Calculated properties

| compound | symmetry | case | functional | remark | result |
|---|---|---|---|---|---|
| zinc-blende GaP | F-43m, No. 216 | H-for-P substitution (H(P)), neutral, H relaxed off the site, like an interstitial beside a vacancy | PBEsol (partly with r2SCAN force constants) + T-matrix and Boltzmann transport | the same calculation in r2SCAN missed its lab check | lattice thermal conductivity at 300 K (1e17 defects/cm³) 96.2 W/(m K); lattice thermal conductivity at 300 K (1e18 defects/cm³) 90.2 W/(m K); lattice thermal conductivity at 300 K (1e19 defects/cm³) 64.8 W/(m K); lattice thermal conductivity at 300 K (1e20 defects/cm³) 30.3 W/(m K); lattice thermal conductivity at 300 K (1e21 defects/cm³) 12.1 W/(m K) |
| zinc-blende AlAs | F-43m, No. 216 | Sb-for-Al substitution (Sb(Al)), charge +2, no free-carrier scattering, 1e20 defects/cm³ | HSE06 (partly with r2SCAN force constants) + T-matrix and Boltzmann transport | the same calculation in r2SCAN missed its lab check on dopants that give free carriers; the defect's scattering is probably a little low; from a small supercell, whose images affect the defect strongly | lattice thermal conductivity at 300 K (free paths limited by boundaries to 20 nm) 7.00 W/(m K); lattice thermal conductivity at 300 K (free paths limited by boundaries to 100 nm) 14.4 W/(m K); lattice thermal conductivity at 300 K (free paths limited by boundaries to 1000 nm) 24.5 W/(m K) |
| rutile SnO2 | P4_2/mnm, No. 136 | Ca-for-Sn substitution (Ca(Sn)), charge -2, no free-carrier scattering, 1e20 defects/cm³, averaged over directions | HSE06 (partly with r2SCAN force constants) + T-matrix and Boltzmann transport | the same calculation in r2SCAN missed its lab check on dopants that give free carriers; the defect's scattering is probably a little low | lattice thermal conductivity at 300 K (with only the defect's force-constant change) 37.0 W/(m K) |
| diamond (C) | - | Ti interstitial (Ti(i)), neutral | r2SCAN + T-matrix and Boltzmann transport | this method missed its lab check | lattice thermal conductivity at 300 K (1e17 defects/cm³) 2320 W/(m K); lattice thermal conductivity at 300 K (1e18 defects/cm³) 2120 W/(m K); lattice thermal conductivity at 300 K (1e19 defects/cm³) 1310 W/(m K); lattice thermal conductivity at 300 K (1e20 defects/cm³) 490 W/(m K) |
| zinc-blende InP | F-43m | Sc on In's site, neutral | r2SCAN + T-matrix and Boltzmann transport | this method missed its lab check | lattice thermal conductivity at 300 K (1e17 defects/cm³) 64.1 W/(m K); lattice thermal conductivity at 300 K (1e18 defects/cm³) 62.8 W/(m K); lattice thermal conductivity at 300 K (1e19 defects/cm³) 53.3 W/(m K); lattice thermal conductivity at 300 K (1e20 defects/cm³) 27.9 W/(m K); lattice thermal conductivity at 300 K (1e21 defects/cm³) 11.0 W/(m K) |
| 4H-SiC | P63mc | Ir on Si's site, 4H polytype, hexagonal (h) Si site, charge +1, no free-carrier scattering, 1e20 defects/cm³ | r2SCAN + T-matrix and Boltzmann transport | this method missed its lab check on dopants that give free carriers; the defect's scattering is probably a little low | lattice thermal conductivity at 300 K (perpendicular to c) 145 W/(m K); lattice thermal conductivity at 300 K (along c) 127 W/(m K) |
| β-Si3N4 | P63/m | Pt on Si's site, charge -4, Pt relaxed off the site, no free-carrier scattering, 1e20 defects/cm³, averaged over directions | HSE06 (partly with r2SCAN force constants) + T-matrix and Boltzmann transport | the same calculation in r2SCAN missed its lab check on dopants that give free carriers; this method makes the pure crystal's conductivity far too high | lattice thermal conductivity at 300 K (with only the defect's mass change) 66.6 W/(m K) |
| ZB GaAs | - | B-for-As substitution (B(As)), charge -2, no free-carrier scattering | HSE06 (partly with r2SCAN force constants) + T-matrix and Boltzmann transport | the same calculation in r2SCAN missed its lab check on dopants that give free carriers; the defect's scattering is probably a little low | lattice thermal conductivity at 300 K (1e17 defects/cm³) 46.2 W/(m K); lattice thermal conductivity at 300 K (1e18 defects/cm³) 45.9 W/(m K); lattice thermal conductivity at 300 K (1e19 defects/cm³) 44.0 W/(m K); lattice thermal conductivity at 300 K (1e20 defects/cm³) 34.2 W/(m K); lattice thermal conductivity at 300 K (1e21 defects/cm³) 17.6 W/(m K) |
| c-In2O3 | - | C-for-In substitution (C(In)), C2-symmetric In site, charge +1, C relaxed off the site, like an interstitial beside a vacancy, no free-carrier scattering | HSE06 (partly with r2SCAN force constants) + T-matrix and Boltzmann transport | the same calculation in r2SCAN missed its lab check on dopants that give free carriers; the defect's scattering is probably a little low; rough, as an atom is too loosely held to be harmonic | lattice thermal conductivity at 300 K (1e17 defects/cm³) 12.7 W/(m K); lattice thermal conductivity at 300 K (1e18 defects/cm³) 12.7 W/(m K); lattice thermal conductivity at 300 K (1e19 defects/cm³) 12.0 W/(m K); lattice thermal conductivity at 300 K (1e20 defects/cm³) 8.69 W/(m K) |
| α-Ga2O3 | - | Sn-for-Ga substitution (Sn(Ga)), charge +1, no free-carrier scattering, 1e20 defects/cm³, averaged over directions | r2SCAN + T-matrix and Boltzmann transport | this method missed its lab check on dopants that give free carriers; the defect's scattering is probably a little low | lattice thermal conductivity at 300 K (free paths limited by boundaries to 20 nm) 5.78 W/(m K); lattice thermal conductivity at 300 K (free paths limited by boundaries to 100 nm) 8.94 W/(m K); lattice thermal conductivity at 300 K (free paths limited by boundaries to 1000 nm) 13.2 W/(m K) |
| α-Al2O3 | - | Be-for-Al substitution (Be(Al)), charge +3, Be relaxed off the site, no free-carrier scattering, 1e20 defects/cm³, averaged over directions | PBEsol (partly with r2SCAN force constants) + T-matrix and Boltzmann transport | the same calculation in r2SCAN missed its lab check on dopants that give free carriers; the defect's scattering is probably a little low | lattice thermal conductivity at 300 K (free paths limited by boundaries to 20 nm) 9.91 W/(m K); lattice thermal conductivity at 300 K (free paths limited by boundaries to 100 nm) 15.3 W/(m K); lattice thermal conductivity at 300 K (free paths limited by boundaries to 1000 nm) 22.2 W/(m K) |
| diamond-cubic Ge | Fd-3m | interstitial P, charge +1, no free-carrier scattering | HSE06 (partly with r2SCAN force constants) + T-matrix and Boltzmann transport | the same calculation in r2SCAN missed its lab check on dopants that give free carriers; rough, as it's largely extrapolated to long waves; from a small supercell, whose images affect the defect strongly | lattice thermal conductivity at 300 K (1e21 defects/cm³) 6.74 W/(m K) |
| ZnInGaO4 | R3m | As on Ga's site, ordered model, charge +2, no free-carrier scattering, 1e20 defects/cm³, averaged over directions | PBEsol (partly with r2SCAN force constants) + T-matrix and Boltzmann transport | the same calculation in r2SCAN missed its lab check on dopants that give free carriers; the defect's scattering is probably a little low; the real, disordered material conducts heat much less well | lattice thermal conductivity at 300 K (with only the defect's force-constant change) 21.0 W/(m K) |
| wurtzite BeO | P63mc | F on O's site, charge +1, no free-carrier scattering, 1e20 defects/cm³, averaged over directions | HSE06 (partly with r2SCAN force constants) + T-matrix and Boltzmann transport | the same calculation in r2SCAN missed its lab check on dopants that give free carriers; the defect's scattering is probably a little low | lattice thermal conductivity at 300 K (with only the defect's force-constant change) 261 W/(m K) |
| zinc-blende GaSb | - | Te-for-Sb substitution (Te(Sb)), charge +1, no free-carrier scattering, 1e20 defects/cm³ | PBEsol (partly with r2SCAN force constants) + T-matrix and Boltzmann transport | the same calculation in r2SCAN missed its lab check on dopants that give free carriers; the defect's scattering is probably a little low; the host's gap nearly or wholly closes in this functional | lattice thermal conductivity at 300 K (with only the defect's force-constant change) 26.6 W/(m K) |
| wurtzite AlN | P6_3mc, No. 186 | Se-for-N substitution (Se(N)), charge +1, no free-carrier scattering, 1e20 defects/cm³, averaged over directions | r2SCAN + T-matrix and Boltzmann transport | this method missed its lab check on dopants that give free carriers; the defect's scattering is probably a little low | lattice thermal conductivity at 300 K (with only the defect's force-constant change) 206 W/(m K) |
| MgO | Fm-3m, No. 225 | B-for-Mg substitution (B(Mg)), charge -1, B relaxed off the site, no free-carrier scattering, 1e20 defects/cm³ | r2SCAN + T-matrix and Boltzmann transport | this method missed its lab check on dopants that give free carriers; the defect's scattering is probably a little low | lattice thermal conductivity at 300 K (free paths limited by boundaries to 20 nm) 15.1 W/(m K); lattice thermal conductivity at 300 K (free paths limited by boundaries to 100 nm) 22.1 W/(m K); lattice thermal conductivity at 300 K (free paths limited by boundaries to 1000 nm) 28.9 W/(m K) |
| monoclinic HfO2 | P21/c | H on O's site, threefold O site, charge +1, no free-carrier scattering, averaged over directions | r2SCAN + T-matrix and Boltzmann transport | this method missed its lab check on dopants that give free carriers; the defect's scattering is probably a little low; the host's anharmonic force constants fit less well than usual | lattice thermal conductivity at 300 K (1e17 defects/cm³) 13.0 W/(m K); lattice thermal conductivity at 300 K (1e18 defects/cm³) 13.0 W/(m K); lattice thermal conductivity at 300 K (1e19 defects/cm³) 12.9 W/(m K); lattice thermal conductivity at 300 K (1e20 defects/cm³) 12.0 W/(m K); lattice thermal conductivity at 300 K (1e21 defects/cm³) 8.32 W/(m K) |
| zinc-blende AlSb | - | Te-for-Sb substitution (Te(Sb)), charge +1, no free-carrier scattering | r2SCAN + T-matrix and Boltzmann transport | this method missed its lab check on dopants that give free carriers; the defect's scattering is probably a little low | lattice thermal conductivity at 300 K (1e17 defects/cm³) 62.8 W/(m K); lattice thermal conductivity at 300 K (1e18 defects/cm³) 62.7 W/(m K); lattice thermal conductivity at 300 K (1e19 defects/cm³) 61.6 W/(m K); lattice thermal conductivity at 300 K (1e20 defects/cm³) 54.0 W/(m K); lattice thermal conductivity at 300 K (1e21 defects/cm³) 32.8 W/(m K) |
| cubic BAs | - | Cu on B's site, charge -2, no free-carrier scattering, 1e20 defects/cm³ | HSE06 (partly with r2SCAN force constants) + T-matrix and Boltzmann transport | the same calculation in r2SCAN missed its lab check on dopants that give free carriers | lattice thermal conductivity at 300 K (with only the defect's mass change) 294 W/(m K); lattice thermal conductivity at 300 K (with only the defect's force-constant change) 193 W/(m K) |
| argutite (GeO2) | - | S-for-O substitution (S(O)), neutral, 1e20 defects/cm³, averaged over directions | r2SCAN + T-matrix and Boltzmann transport | this method missed its lab check | lattice thermal conductivity at 300 K (free paths limited by boundaries to 20 nm) 13.4 W/(m K); lattice thermal conductivity at 300 K (free paths limited by boundaries to 100 nm) 22.8 W/(m K); lattice thermal conductivity at 300 K (free paths limited by boundaries to 1000 nm) 33.6 W/(m K) |
| wurtzite GaN | P6_3mc, No. 186 | Rh-for-Ga substitution (Rh(Ga)), charge +2, no free-carrier scattering, 1e20 defects/cm³ | PBEsol (partly with r2SCAN force constants) + T-matrix and Boltzmann transport | the same calculation in r2SCAN missed its lab check on dopants that give free carriers; the defect's scattering is probably a little low; from a small supercell, whose images affect the defect strongly | lattice thermal conductivity at 300 K (perpendicular to c) 125 W/(m K); lattice thermal conductivity at 300 K (along c) 116 W/(m K) |
| diamond cubic Si | - | N interstitial (N(i)), neutral, 1 unpaired electron, 1e20 defects/cm³ | HSE06 (partly with r2SCAN force constants) + T-matrix and Boltzmann transport | the same calculation in r2SCAN missed its lab check; leaves out scattering by the defect's spin or reorientation; from a small supercell, whose images affect the defect strongly | lattice thermal conductivity at 300 K (with only the defect's force-constant change, as if it had no mass) 109 W/(m K) |
| wurtzite ZnO | - | Be-for-Zn substitution (Be(Zn)), neutral, averaged over directions | r2SCAN + T-matrix and Boltzmann transport | this method missed its lab check | lattice thermal conductivity at 300 K (1e17 defects/cm³) 48.1 W/(m K); lattice thermal conductivity at 300 K (1e18 defects/cm³) 48.0 W/(m K); lattice thermal conductivity at 300 K (1e19 defects/cm³) 46.8 W/(m K); lattice thermal conductivity at 300 K (1e20 defects/cm³) 38.6 W/(m K); lattice thermal conductivity at 300 K (1e21 defects/cm³) 18.0 W/(m K) |
| zinc-blende GeSi | - | Li interstitial (Li(i)), ordered model, charge +1, no free-carrier scattering | r2SCAN + T-matrix and Boltzmann transport | this method missed its lab check on dopants that give free carriers; the real, disordered material conducts heat much less well | lattice thermal conductivity at 300 K (1e17 defects/cm³) 128 W/(m K); lattice thermal conductivity at 300 K (1e18 defects/cm³) 127 W/(m K); lattice thermal conductivity at 300 K (1e19 defects/cm³) 125 W/(m K); lattice thermal conductivity at 300 K (1e20 defects/cm³) 107 W/(m K); lattice thermal conductivity at 300 K (1e21 defects/cm³) 64.7 W/(m K) |